Computed values

## Re_2 adsorbed on F-covered α-cristobalite SiO2(101) (4.9 F/nm²), lowest form found, unreacted with the surface
HSE06+D3(BJ)//r²SCAN+rVV10 results
remark: the same calculation in r2SCAN+rVV10 missed its lab check; may include a change of the surface itself; rests on an intact structure that is metastable against reacting with the surface
energy per atom to break the cluster up completely into isolated adatoms on the surface: 1.06 eV
ΔE for detaching one adatom to infinite separation on the surface: 2.12 eV
binding energy per atom relative to free atoms (positive = bound): 1.40 eV